| Crystal | Symmetry | Functional | D_calc [g/cm^3] | Energy relative to competing phases [meV/atom] | E_coh [eV/atom] | Electronic density of states at the Fermi level N(EF) [per eV per atom] |
|---|---|---|---|---|---|---|
| CrTi2S4 | C2/m, no. 12 | r2SCAN | 3.85 | 1 | 4.97 | 0.31 |